Formula; Case; Theory; Remark; Result
interfacial Nb in the Ru(0001)/β-Si3N4(0001) coincidence-lattice supercell; one solute atom per 1.58 nm², matched at 25:3 surface cells, rotated by 30°, Si3N4 strained by 2.6% and 2.6%; r2SCAN; "this method missed its lab check; an idealized interface, with no sites tried inside the Si3N4; the fracture surfaces are metastable"; "Rice-Wang embrittlement energy per solute atom, signed negative for embrittlers and positive for cohesion enhancers, solute ending up on the Ru fracture surface 0.63 eV; ΔW_sep per unit area, solute staying with the Ru slab on separation 0.06 J m⁻²"
Ga segregated at the Σ3 (112)[1-10] symmetric tilt grain boundary in fcc Cu; one solute atom per 0.63 nm²; RPBE; only its sign in r2SCAN was checked against measurements; free-surface minus interface segregation energy per solute atom (Rice-Wang, negative = embrittling), with the most stable site on either fracture surface -0.32 eV
W substituting for Al at the coincidence interface of NiAl(110) with bcc Ta(110); one solute atom per 0.70 nm², matched at 2:3 surface cells, rotated by 0°, Ta strained by 0.1% and 0.1%; r2SCAN; "this method missed its lab check; an idealized interface, with no sites tried inside the Ta; the conductor would break within itself first"; "Rice-Wang embrittlement energy per solute atom, signed negative for embrittlers and positive for cohesion enhancers, solute ending up on the Ta fracture surface 2.55 eV; ΔW_sep per unit area, solute staying with the Ta slab on separation 0.59 J m⁻²"
interfacial Ge in the Ru(0001)/Ti-TiN(111) coincidence interface (Ti-terminated TiN); one solute atom per 1.01 nm², matched at 16:13 surface cells, rotated by 13.9°, TiN strained by 0.3% and 0.3%; r2SCAN; "this method missed its lab check; an idealized interface, with no sites tried inside the TiN; the conductor would break within itself first"; "Rice-Wang embrittlement energy per solute atom, signed negative for embrittlers and positive for cohesion enhancers, solute ending up on the Ru fracture surface -0.97 eV; ΔW_sep per unit area, solute staying with the Ru slab on separation -0.15 J m⁻²"